{"formula": "WRh2Pt2", "sg": "C2/m", "xc": "DFT (r2SCAN)", "ε2^inter(3 eV)": 25, "ε2^inter(5 eV)": 7.3}
{"formula": "copper(III) oxide", "sg": "Cmmm", "xc": "DFT (r2SCAN)", "ε2^inter(0.5 eV)": 21, "ε2^inter(0.75 eV)": 21, "ε2^inter(1 eV)": 18, "ε2^inter(1.25 eV)": 17, "ε2^inter(1.5 eV)": 17, "ε2^inter(2 eV)": 13}
{"formula": "Mg3RuGa2", "sg": "Immm", "xc": "DFT (r2SCAN)", "ε2^inter(3 eV)": 14, "ε2^inter(5 eV)": 6.4}
{"formula": "TaNbMo6", "sg": "Amm2", "xc": "DFT (r2SCAN)", "ε2^inter(3 eV)": 21, "ε2^inter(5 eV)": 20}
{"formula": "Pd2ZrSb", "sg": "P6_3/mmc", "xc": "DFT (r2SCAN)", "ε2^inter(0.5 eV)": 11, "ε2^inter(0.75 eV)": 24, "ε2^inter(1 eV)": 29, "ε2^inter(1.25 eV)": 19, "ε2^inter(1.5 eV)": 18, "ε2^inter(2 eV)": 18}
{"formula": "MgRh3Zn2", "sg": "P4/mmm", "xc": "DFT (r2SCAN)", "ε2^inter(3 eV)": 11, "ε2^inter(5 eV)": 4.9}
{"formula": "Ba4PtAg3", "sg": "Pmm2", "xc": "DFT (r2SCAN)", "ε2^inter(3 eV)": 6.8, "ε2^inter(5 eV)": 3.2}
{"formula": "YMg3Pt2", "sg": "C2/m", "xc": "DFT (r2SCAN)", "ε2^inter(0.5 eV)": 77, "ε2^inter(0.75 eV)": 62, "ε2^inter(1 eV)": 47, "ε2^inter(1.25 eV)": 29, "ε2^inter(1.5 eV)": 21, "ε2^inter(2 eV)": 14}
{"formula": "Ta2MnFe3", "sg": "P6_3/mmc", "xc": "DFT (r2SCAN)", "ε2^inter(0.5 eV)": 94, "ε2^inter(0.75 eV)": 78, "ε2^inter(1 eV)": 59, "ε2^inter(1.25 eV)": 49, "ε2^inter(1.5 eV)": 37, "ε2^inter(2 eV)": 31}
{"formula": "TiV5C6", "sg": "C2/m", "xc": "DFT (r2SCAN)", "ε2^inter(0.5 eV)": 38, "ε2^inter(0.75 eV)": 16, "ε2^inter(1 eV)": 12, "ε2^inter(1.25 eV)": 14, "ε2^inter(1.5 eV)": 18, "ε2^inter(2 eV)": 19}
{"formula": "CaScPt", "sg": "P4/nmm", "xc": "DFT (r2SCAN)", "ε2^inter(0.5 eV)": 42, "ε2^inter(0.75 eV)": 28, "ε2^inter(1 eV)": 17, "ε2^inter(1.25 eV)": 17, "ε2^inter(1.5 eV)": 23, "ε2^inter(2 eV)": 14}
{"formula": "Ba3Pt2Au4", "sg": "C2/m", "xc": "DFT (r2SCAN)", "ε2^inter(0.5 eV)": 8.1, "ε2^inter(0.75 eV)": 3.8, "ε2^inter(1 eV)": 4.9, "ε2^inter(1.25 eV)": 7.6, "ε2^inter(1.5 eV)": 12, "ε2^inter(2 eV)": 9.2}
{"formula": "AgSc2S4", "sg": "Fd-3m", "xc": "DFT (r2SCAN)", "ε2^inter(3 eV)": 2.8, "ε2^inter(5 eV)": 4.6}
{"formula": "Ti2RuPd", "sg": "P4/mmm", "xc": "DFT (r2SCAN)", "ε2^inter(3 eV)": 24, "ε2^inter(5 eV)": 13}
{"formula": "Sc5GaS4", "sg": "I4/m", "xc": "DFT (r2SCAN)", "ε2^inter(0.5 eV)": 30, "ε2^inter(0.75 eV)": 18, "ε2^inter(1 eV)": 10, "ε2^inter(1.25 eV)": 12, "ε2^inter(1.5 eV)": 15, "ε2^inter(2 eV)": 12}
{"formula": "Y3SiTe2", "sg": "Immm", "xc": "r²SCAN+rVV10", "ε2^inter(3 eV)": 7.8, "ε2^inter(5 eV)": 8.2}